Calculated properties

Within PBE, Hf2Si3C5 [R3m] (ε_biax = +1% in the (0001) plane) is found to have a hole mass (harmonic mean over directions) of 0.491 m_e, an energy relative to the unstrained cell of 2.629 meV/atom and a mean in-plane stress, positive in tension of 3.319 GPa.
Al2NP [Cm] was studied in PBEsol, where its hole mass (harmonic mean over directions) equals 0.440 m_e, its shear modulus (Hill average) equals 57.86 GPa and its Young's modulus (Hill average) equals 149.0 GPa.